DFT results

With SG4, we obtain for Sn₄SbP₂ [#166] (remark: doubtful: it includes the strain energy of another functional's geometry) an energy of formation of -0.1 eV per atom.

Calculations on Sc2Ir3Zn [P-3m1] with r2SCAN+SOC yield an energy of formation of -0.8 eV per atom.

Calculations on Cs₂AgAuF₆ [#139] with HSE06 hybrid DFT yield an energy of formation of -1.9 eV per atom.

With SevenNet-0 (machine-learned potential), we obtain for ZrSnO₄ [#15] an energy of formation of -2.5 eV per atom.